Computed values

Compound, Case, Functional, Remark, "E_B(Ta 4f7/2) (E_F = 0, calibrated to one experimental line) [eV]", Ta 4f7/2 binding energy shift relative to the substrate peak [eV]
bare Ta(110), "surface Ta atom (bonded to 10 Ta, and to Si of the adsorbate; level with the adsorbate-free surface's top heavy atom) beside the adsorbed product of the step SiH2Cl2 → SiH2Cl* + Cl*, coverage 0.81 per nm²", RPBE ΔSCF on r2SCAN+rVV10 geometries, "its lab check passed, but had no case like this; the product may have lower forms", 21.84, 0.27